DFT results

m-phase HfO2 (P21/c) containing lutetium at 12.5% and tantalum at 12.5% of all cations, σ = 0, single SQS configuration, Hf24Lu4Ta4O64 by r2SCAN+rVV10 → Born effective charge Z* of Lu (average) 3.84 e, Born effective charge Z* of Hf (average) 5.17 e, Born effective charge Z* of Ta (average) 6.20 e, Born effective charge Z* of O (average) -2.57 e
polar Pca2₁ phase of ZrO2 with 6.25 cat.% Lu and 6.25 cat.% Nb, σ = 0, single SQS configuration, Zr28Lu2Nb2O64 by r2SCAN+rVV10 → Born effective charge Z* of Lu (average) 3.94 e, Born effective charge Z* of Zr (average) 5.39 e, Born effective charge Z* of Nb (average) 6.26 e, Born effective charge Z* of O (average) -2.68 e
(Lu, Nb)-codoped t-HfO2 (P42/nmc) with dopants on 12.5% and 12.5% of cation sites, respectively, σ = 0, single SQS configuration, Hf24Lu4Nb4O64 by r2SCAN+rVV10 → Born effective charge Z* of Lu (average) 3.98 e, Born effective charge Z* of Hf (average) 5.31 e, Born effective charge Z* of Nb (average) 5.94 e, Born effective charge Z* of O (average) -2.61 e
polar Pca2₁ phase of ZrO2 with 12.5 cat.% Lu and 12.5 cat.% Nb, σ = 0, single SQS configuration, Zr24Lu4Nb4O64 by r2SCAN+rVV10 → Born effective charge Z* of Lu (average) 3.94 e, Born effective charge Z* of Zr (average) 5.41 e, Born effective charge Z* of Nb (average) 6.28 e, Born effective charge Z* of O (average) -2.67 e
Lu-doped tetragonal (P42/nmc) Hf0.5Zr0.5O2 with Lu on 18.8% of cation sites and compensating vacancies on 4.69% of O sites, σ = 0, single SQS configuration, Hf13Zr13Lu6O61 by r2SCAN+rVV10 (remark: nearer to cubic than to tetragonal) → Born effective charge Z* of Lu (average) 3.90 e, Born effective charge Z* of Hf (average) 5.20 e, Born effective charge Z* of Zr (average) 5.33 e, Born effective charge Z* of O (average) -2.63 e
Lu-doped monoclinic ZrO2 (P21/c) with Lu on 6.25% of cation sites and charge-compensating vacancies on 1.56% of O sites, on a (001) polar-phase template at +2% epitaxial strain, in its own energetically favored orientation, one Zr30Lu2O63 quasirandom configuration by r2SCAN+rVV10 → Born effective charge Z* of Lu (average) 3.82 e, Born effective charge Z* of Zr (average) 5.27 e, Born effective charge Z* of O (average) -2.63 e
Hf0.5Zr0.5O2:Lu (Pca2₁, 6.25% cation-site substitution, 1.56% of O sites vacant for charge balance), (001) film, in-plane biaxial strain +2%, a single quasi-random Hf15Zr15Lu2O63 configuration by r2SCAN+rVV10 → Born effective charge Z* of Lu (average) 3.85 e, Born effective charge Z* of Hf (average) 5.21 e, Born effective charge Z* of Zr (average) 5.29 e, Born effective charge Z* of O (average) -2.62 e